DFT results

[GGA-PBEsol] Hf2ReS3Se3, sheet (remark: doubtful: the cell and its end members may not have kept one structure): energy of mixing from HfSSe and ReSSe as such sheets = -34.24 meV/atom